First-principles data

Sb2 V1 (space group I4/mcm), (101)-oriented surface, 8.4 Å film by LDA -> DOS within ~0.2 eV of EF 0.808 states/eV per atom